Calculated properties

compound, space group, method, result
CsRbHg₂F₈, No. 82, DFT (r2SCAN), electron density of states mass 14 m_e; effective density of conduction states at 300 K 1.3e+21 per cm³; distance to the next conduction band of its spin 0.14 eV; hole mass 11 m_e; hole density of states mass 19 m_e; effective density of valence states at 300 K 2e+21 per cm³
WMo11, Immm, DFT (r2SCAN), volume 15.7 Å³ per atom